Calculated properties

Q: What does DFT (PBEsol) give for cubic perovskite caesium cadmium chloride (remark: without LO-TO splitting)?
A: The top optical phonon is 235 cm-1.